Computed values

* Be2SeTe (I-42d): r2SCAN+D3(BJ) minimum optical phonon frequency ω_min at the Γ point (imaginary modes negative) 117.2 cm-1, average high-frequency dielectric constant 6.351, directionally averaged long-wavelength refractive index 2.520, optical anisotropy Δn (n_e − n_o) 0.004